First-principles data

r2SCAN meta-GGA run on Ge3P4 (P-43m) finished: formation energy = 0.03 eV per atom
HISS run on AlRuTaTi (Pmmm, No. 47) finished: DOS within ~0.2 eV of EF = 0.482 states/eV per atom, avg. Fermi velocity vF = 5.255 10⁵ m/s
r2SCAN+rVV10 run on GeSb2Se4 (R-3m, No. 166), -2.25% strain applied along the [0001] axis finished: strain-induced change in total energy = 1.646 meV atom⁻¹, uniaxial tensile stress (negative in compression) = -0.937 GPa
HSE06 hybrid DFT run on GaCuBeSe3 (Cm, No. 8) finished: computed energy gap = 1.81 eV